DFT results

compound; space group; functional; result
Ga3V4Si5; P1, triclinic; r²SCAN; mean interatomic distance between silicon and its 8 nearest neighbouring atoms 2.650 Å
Ti4Si5Ge3; Cm, monoclinic; r²SCAN; "mean interatomic distance between silicon and its 8 nearest neighbouring atoms 2.628 Å; mean interatomic distance between germanium and its 8 nearest neighbouring atoms 2.637 Å"
Zr2Ti2Si3GeTe4; Fmm2; PBEsol; mean interatomic distance between silicon and its 8 nearest neighbouring atoms 2.665 Å